r²SCAN+rVV10 run on (100)-cut slab of alpha-PbO₂-type TiO₂ (Pbcn) with 6 cationic layers and vacuum on both sides, top and bottom surfaces each with 1 H₂O added per 27 Å², Miller indices of the 4.5 × 5.5 × 4.9 Å cell (remark: not checked against measurements) finished: ⟨M–OH⟩ bond length for surface OH shared by 2 metal centers = 2.01 angstrom, ⟨q_Bader⟩ of μ_2-OH at the surface = -0.59 e